DFT results

a regular Si-Si bond with added Cl near the interface of nitrided SiO2 on Si(001), 1.2 Å into the Si from interface 1
functional: HISS
remark: one site in one model; not checked against measurements
defect passivation energy with chemical potentials set by Cl₂ molecules (Fermi energy at Si midgap, negative if exothermic): -0.31 eV
defect passivation energy with HCl as the reactant and 1/2 H₂ as the byproduct (Fermi energy at the center of the silicon bandgap, negative if exothermic): 0.71 eV